Calculated properties

Q: What does WC give for a neutral Co interstitial in fluorite-type CoSi2 (space group Fm-3m) (24-atom cell)?
A: The density of states within about 0.4 eV of the Fermi energy is 0.353 states/eV per atom.

Task: estimate the DFT-PBE result for the point defect Zn<sub>Hg</sub> in HgBa (space group No. 221) (substitution level 1/16).
Answer: density of states within about 0.4 eV of the Fermi energy 0.799 states/eV per atom

Q: What does DFT-PBEsol give for the point defect Nb<sub>Ta</sub> (8-fold site) in hexagonal Ta<sub>5</sub>Si<sub>3</sub> (substitution level 1/20)?
A: The density of states within about 0.4 eV of the Fermi energy is 0.623 states/eV per atom.

Q: What does vdW-DF-cx give for the W-Mo-Ir-Cu compound WMoIrCu5 (space group Amm2)?
A: The density of states within about 0.4 eV of the Fermi energy is 0.703 states/eV per atom.

Q: What does RPBE give for the neutral point defect Ga<sub>P</sub> in AlGaPN (space group No. 25) (32-site supercell)?
A: The density of states within about 0.4 eV of the Fermi energy is 0.153 states/eV per atom.

Task: estimate the LAK result for the neutral point defect Si<sub>i</sub> in fluorite-type NiSi<sub>2</sub> (24-site supercell).
Answer: density of states within about 0.4 eV of the Fermi energy 0.301 states/eV per atom

Task: estimate the DFT-PBE result for HfTiSi4 (space group C2/m).
Answer: density of states within about 0.4 eV of the Fermi energy 0.279 states/eV per atom

Q: What does DFT-PBEsol give for Pt<sub>3</sub>MgN<sub>3</sub>F<sub>3</sub> (space group No. 6)?
A: The density of states within about 0.4 eV of the Fermi energy is 0.334 states/eV per atom.

Q: What does DFT-PBE give for the neutral point defect Va<sub>N</sub> (site 5 of 5) in Zr<sub>6</sub>HfC<sub>2</sub>N<sub>5</sub> (space group No. 1) (28-site supercell)?
A: The density of states within about 0.4 eV of the Fermi energy is 0.285 states/eV per atom.

Q: What does WC give for the neutral point defect Va<sub>N</sub> (next to 3 Hf and 3 Ti) in TiZrHfN<sub>3</sub> (space group No. 156) (24-site supercell)?
A: The density of states within about 0.4 eV of the Fermi energy is 0.384 states/eV per atom.

Q: What does DFT (LDA) give for Fe<sub>3</sub>Mn<sub>3</sub>Ge<sub>2</sub> (space group No. 38)?
A: The density of states within about 0.4 eV of the Fermi energy is 1.141 states/eV per atom, the DOS spin polarization near E<sub>F</sub> is 3.58 % and the maximum spin magnetic moment on a single atom is 1.747 μ_B.

Q: What does DFT (r2SCAN) give for the neutral point defect H<sub>i</sub> in SnGe<sub>2</sub> (space group No. 156) (24-site supercell) (remark: doubtful)?
A: The density of states within about 0.4 eV of the Fermi energy is 0.130 states/eV per atom.

Task: estimate the DFT-PBEsol result for TaMoS2Se2 (space group P-6m2).
Answer: density of states within about 0.4 eV of the Fermi energy 0.441 states/eV per atom

Task: estimate the DFT-PBE result for InBiSb<sub>2</sub>Te<sub>6</sub> (space group No. 44).
Answer: density of states within about 0.4 eV of the Fermi energy 0.457 states/eV per atom

Q: What does DFT-PBEsol give for NiTiSi<sub>2</sub> (space group No. 123)?
A: The density of states within about 0.4 eV of the Fermi energy is 0.508 states/eV per atom.

Task: estimate the DFT-PBEsol result for the neutral point defect Va<sub>Se</sub> in hexagonal NiSe (32-site supercell).
Answer: density of states within about 0.4 eV of the Fermi energy 0.723 states/eV per atom

Task: estimate the MS2 result for the point defect O<sub>N</sub> (next to 3 Ti and 3 W) in WTaTi<sub>2</sub>N<sub>4</sub> (space group No. 156) (substitution level 1/16).
Answer: density of states within about 0.4 eV of the Fermi energy 0.379 states/eV per atom

Task: estimate the DFT-PBE result for the neutral point defect Va<sub>Mo</sub> in CrMoC<sub>2</sub> (space group No. 164) (36-site supercell).
Answer: density of states within about 0.4 eV of the Fermi energy 0.541 states/eV per atom

Q: What does DFT-PBEsol give for ZnFe<sub>2</sub>LiAs<sub>2</sub> (space group No. 51)?
A: The density of states within about 0.4 eV of the Fermi energy is 0.593 states/eV per atom.

Task: estimate the SCAN result for a neutral Ta vacancy in TaSe2 (space group P63/mmc) (24-atom cell).
Answer: density of states within about 0.4 eV of the Fermi energy 0.551 states/eV per atom

Q: What does DFT-PBEsol give for P substituting for N in Zr2CN (space group P-6m2) (1 in 8)?
A: The density of states within about 0.4 eV of the Fermi energy is 0.293 states/eV per atom.

Q: What does DFT-PBE give for Cd substituting for Ga in MgSc2Ga2 (space group P4/mbm) (12.5% Cd)?
A: The density of states within about 0.4 eV of the Fermi energy is 0.727 states/eV per atom.

Q: What does DFT-PBEsol give for Co<sub>6</sub>TaTi (space group No. 123)?
A: The density of states within about 0.4 eV of the Fermi energy is 1.199 states/eV per atom.

Q: What does r²SCAN+SOC give for NbTaN (space group No. 129)?
A: The density of states within about 0.4 eV of the Fermi energy is 0.559 states/eV per atom.

Q: What does WC give for InGa3Al2As2N4 (space group Cm)?
A: The density of states within about 0.4 eV of the Fermi energy is 0.126 states/eV per atom and the enthalpy of mixing ΔH<sub>mix</sub> from the Cm end members InGa<sub>3</sub>Al<sub>2</sub>N<sub>6</sub> and InGa<sub>3</sub>Al<sub>2</sub>As<sub>6</sub> is 232.8 meV atom⁻¹.

Task: estimate the DFT-PBEsol result for a neutral Nb-on-Y antisite in YNbMo4 (space group F-43m) (24-atom cell).
Answer: density of states within about 0.4 eV of the Fermi energy 0.722 states/eV per atom

Task: estimate the r²SCAN+SOC result for the point defect Al<sub>Ti</sub> in TiWO<sub>4</sub> (space group No. 44) (substitution level 1/4).
Answer: density of states within about 0.4 eV of the Fermi energy 0.522 states/eV per atom

Q: What does DFT-PBE give for the point defect In<sub>Si</sub> in VTiSiGe (space group No. 25) (dopant: In, 12.5%)?
A: The density of states within about 0.4 eV of the Fermi energy is 0.726 states/eV per atom.

Task: estimate the DFT-PBE result for NiPdGeSi (space group No. 6).
Answer: density of states within about 0.4 eV of the Fermi energy 0.292 states/eV per atom

Q: What does PBE+D3 give for CdSiAs2 (space group R3m)?
A: The density of states within about 0.4 eV of the Fermi energy is 0.296 states/eV per atom.

Q: What does vdW-DF-C09 give for the point defect Ga<sub>Ir</sub> in IrO<sub>2</sub> (space group No. 136) (substitution level 1/8)?
A: The density of states within about 0.4 eV of the Fermi energy is 0.447 states/eV per atom.

Task: estimate the DFT (LDA) result for the point defect Sn<sub>In</sub> in In<sub>2</sub>Pd<sub>8</sub>Se (space group No. 123) (dopant: Sn, 12.5%).
Answer: density of states within about 0.4 eV of the Fermi energy 0.357 states/eV per atom